At the HSE06-D3(BJ)//r2SCAN+rVV10 level, the etch step *ZrCl3 + *O + HCl(g) → *ZrCl3-Cl + *O-H (HCl splitting its H-Cl bond; once the site has reacted with 3 HCl) on ZrO<sub>2</sub>(001) (monoclinic, clean surface) (computational cell spanning 1.07 nm² in the surface plane) (remark: the surface is metastable, as it has a lower form) shows a theoretical pre-reaction bandgap of the thin slab with surface states of 4.95 eV, a vacuum-referenced highest occupied eigenvalue of the slab prior to the step of -8.39 eV and a slab conduction band minimum (CBM) including surface states, relative to vacuum, before reaction of -3.43 eV.
According to ωB97X-D3(BJ), the pre-reactive complex for gas-phase ligand exchange between SiHCl<sub>2</sub>CH<sub>3</sub> and Al(CH<sub>3</sub>)<sub>3</sub> to form SiHCl(CH<sub>3</sub>)<sub>2</sub> and Al(CH<sub>3</sub>)<sub>2</sub>Cl (singlet state) has a scissile Si–Cl bond distance of 2.08 angstrom, a Mayer bond order for the silicon–chlorine bond that undergoes cleavage in the reaction of 1.01, a scissile Al–C bond distance of 1.97 angstrom, a Mayer bond order for the aluminum–carbon bond that undergoes cleavage in the reaction of 1.02, a distance between the Si and C atoms that become bonded in the reaction of 3.60 angstrom and a MBO of the Si–C bond that forms in the reaction of 0.02.
At the HSE06-D3(BJ)//r2SCAN+rVV10 level, the ligand transfer F* + SiHCl(CH3)2 → H* + SiFCl(CH3)2, which hands H to a top In atom (originally bonded to 6 F) on InF<sub>3</sub> surface with (01-12) orientation (simulation cell with a 1.17 nm² cross-section parallel to the surface) (remark: not checked against measurements) shows an adsorption energy before reaction (negative if bound) of -0.45 eV.
At the r2SCAN+rVV10 level, a surface O atom (bonded to 2 Al, and to W of the adsorbate; 0.1 Å below the adsorbate-free surface's top heavy atom) beside reacted WF6 (split into F5W (on Al and O) and F (on Al)) on bare, unpassivated amorphous Al<sub>2</sub>O<sub>3</sub> (0.90 nm⁻² coverage) (remark: one small patch, and a learned potential made the glass; other products may be lower) shows a distance from O to its nearest bonded Al neighbour of 1.86 angstrom, a distance from O to its farthest bonded Al neighbor of 2.01 angstrom and a r(O_surf–W_ads) of 1.89 angstrom.
According to HSE06+rVV10 on r2SCAN+rVV10 geometries, one Zr atom on free-standing monolayer 1T-PtSe2 with two Se vacancies, one in each face and as close as they can be (remark: the same calculation in r2SCAN+rVV10 missed its lab check; may not be converged) has an E<sub>TS</sub> (through-sheet penetration, free atom = 0) of -7.11 eV and a saddle-point energy for permeation through the sheet, relative to an adatom on the pristine sheet of -3.52 eV.
According to RPBE ΔSCF on r2SCAN+rVV10 geometries, a C atom (in CH3; bonded to 3 H, and to 3 Rh of the surface) of the adsorbed product of the step Pt(MeCp)Me3 → Pt(MeCp)Me2* + Me* on clean Rh(111) (1.01 nm⁻² coverage) (remark: its lab check passed, but had no case like this; the product may have lower forms) has a C 1s binding energy (referenced to the Fermi level, calibrated to one measured line) of 284.00 eV.
According to r2SCAN+rVV10, an interstitial Cr atom in Bi<sub>3</sub>SbTe<sub>6</sub> (space group R-3m) (ordered alloy) (remark: a lower state may be missing) has an unpaired-spin count for q = +3 of 3, an unpaired-spin count for q = +2 of 4, an unpaired-spin count for q = +1 of 5, a m<sub>loc</sub>(Cr), q = +3, PAW-sphere projection of 3.14 Bohr magnetons, a m<sub>loc</sub>(Cr), q = +2, PAW-sphere projection of 3.41 Bohr magnetons and a m<sub>loc</sub>(Cr), q = +1, PAW-sphere projection of 3.63 Bohr magnetons.
According to PBEsol ΔSCF on r2SCAN+rVV10 geometries, an O atom (bonded to O, and to Ta of the surface; one of 2 alike) of intact adsorbed O3 on clean c-TaN(100) with a distorted structure (0.65 nm⁻² coverage) (remark: not checked against measurements; the thin slab distorts; the surface is metastable, as it has a lower form; the slab is probably too thin, so it may be 0.4 eV off; at best metastable, as a reacted form is lower) has an O 1s XPS BE shift (ref. O bonded to O in O<sub>3</sub> gas, adsorbate-free surface WF added) of -6.94 eV.